According to r2SCAN+rVV10, Ba$_{6}$TeSe$_{5}$ (C2/m, no. 12) has a hole effective mass at 9° from [10$\bar{1}$] of 0.81 m_e, a m*$_{h}$,b of 0.87 m_e and a hole effective mass at 9° from [101] of 0.88 m_e.
According to r2SCAN meta-GGA, Na$_{5}$Tb$_{4}$Si$_{4}$O$_{16}$F (I$\bar{4}$, no. 82) has an in-plane (ab) hole effective mass of 19 m_e and an effective mass of holes in the c direction of 4.7 m_e.
According to r2SCAN+U+rVV10, MnC6O6N2H6S2F6 (P-1, #2) has a m$_{h}$* (∥ a) of 1.9 m_e.
At the r2SCAN+rVV10 level, C10H8F3LiN4O (P-1) shows a hole effective mass at 8° from [10$\bar{1}$] of 7.0 m_e, a hole effective mass at 15° from [110] of 8.0 m_e and a hole effective mass at 11° from [1$\bar{1}$1] of 26 m_e.
At the r2SCAN meta-GGA level, strontium metatantalate (P$\bar{3}$1m, no. 162) shows an in-plane (ab) hole effective mass of 3.6 m_e and an effective mass of holes in the c direction of 2.1 m_e.
According to r2SCAN meta-GGA, Ba$_{2}$YbBiO$_{6}$ (R$\bar{3}$, no. 148) has an in-plane (ab) hole effective mass of 3.0 m_e and an effective mass of holes in the c direction of 3.8 m_e.
At the r2SCAN+rVV10 level, RbGdTeS (R3m, no. 160) shows an in-plane (ab) hole effective mass of 0.54 m_e and an effective mass of holes in the c direction of 5.1 m_e.
According to r2SCAN+U, NiMoO4 (Cmcm) has a m*$_{h}$,b of 2.5 m_e, an effective mass of holes in the c direction of 2.9 m_e and a m$_{h}$* (∥ a) of 3.5 m_e.
At the r2SCAN+U+rVV10 level, iron tribromide (R$\bar{3}$, no. 148) shows an in-plane (ab) hole effective mass of 2.5 m_e and an effective mass of holes in the c direction of 28 m_e.
At the r2SCAN+rVV10 level, RaLa$_{2}$MnS$_{5}$ (I4/mcm, no. 140) shows an in-plane (ab) hole effective mass of 3.2 m_e and an effective mass of holes in the c direction of 1.6 m_e.
At the r2SCAN+U level, Ba$_{2}$VO(PO$_{4}$)$_{2}$ (C2/c, no. 15) shows a m$_{h}$ at 2° to [001] of 7.7 m_e.
According to r2SCAN+rVV10, Mg$_{4}$NCl$_{5}$ (C2/m, no. 12) has a m*$_{h}$,b of 0.41 m_e.
According to r2SCAN+rVV10, CeAgCl$_{5}$ (C2/c, no. 15) has a m$_{h}$ at 14° to [001] of 3.1 m_e, a m*$_{h}$,b of 9.7 m_e and a valence-band hole effective mass at an angle of 14° to the reciprocal axis a* of 13 m_e.
According to r2SCAN meta-GGA, beta-antimony dioxide (C2/c, no. 15) has a m* of holes at 36° from the a-axis of 0.82 m_e, a hole mass 36° off the ab-plane normal of 4.3 m_e and a m*$_{h}$,b of 6.3 m_e.
At the r2SCAN+rVV10 level, Pt2SnO6 (C2/m) shows a hole effective mass at 26° from [101] of 1.0 m_e, a m*$_{h}$,b of 5.4 m_e and a hole effective mass at 15° from [10$\bar{1}$] of 14 m_e.
According to r2SCAN meta-GGA, K$_{2}$NaAg$_{3}$(CN)$_{6}$ (P$\bar{3}$1m, no. 162) has an in-plane (ab) hole effective mass of 2.1 m_e and an effective mass of holes in the c direction of 20 m_e.